DFT results

Calculations on Cr6Cu2CN [Fm-3m] with PBEsol yield a bulk modulus of 261 GPa.
Calculations on LuCuAuIn [F-43m] with PET-OMat-S (machine-learned potential) yield a bulk modulus of 91 GPa.
In experiments on Fe0.60Ni0.40 (alloy, Fm-3m), the bulk modulus is 129 GPa (paramagnetic-state modulus). With EAM (force field), we obtain for Fe3Ni2 [C2/m] a bulk modulus of 146 GPa.
With PET-OMat-S (machine-learned potential), we obtain for Cs3La2LuS6 [C2/m] a bulk modulus of 38 GPa.
Calculations on PdNiInSb [Pmn21] with PET-OMat-S (machine-learned potential) yield a bulk modulus of 90 GPa.
Calculations on Al4As3P [P-43m] with MACE-MPA-0+D3(BJ) (machine-learned potential) yield a bulk modulus of 93 GPa.
Calculations on Si2GeC [P-4m2] with PBE yield a bulk modulus of 114 GPa.
Calculations on RbLaCl4 [R-3m] with PBE yield a bulk modulus of 21 GPa.
Calculations on AgInCl4 [C2/m] with PET-OMat-S+D3(BJ) (machine-learned potential) yield a bulk modulus of 18 GPa.
With PET-MAD-S 1.6 (machine-learned potential), we obtain for Nb3W3C5 [Cm] a bulk modulus of 101 GPa.
With PBE+D3(BJ), we obtain for ZnCdSe2 [P-4m2] a bulk modulus of 30 GPa.
With MACE-MPA-0 (machine-learned potential), we obtain for Cd3GeS4 [R3m] a bulk modulus of 54 GPa.